DFT results

## In3Ga3WO12 (R3)
revTPSS results
electron effective mass: 0.25 electron masses